Calculated properties

formula; system; theory; remark; IAO partial charge on Si in the ground state [e]
(110)Si/SiO2 structure (model no. 2); "Si atom (bonded to 1 H at 1.49 Å and 3 Si at 2.28 to 2.34 Å; 2.1 Å into the Si from the interface) in a stack"; HSE06; one small model of the interface; 0.11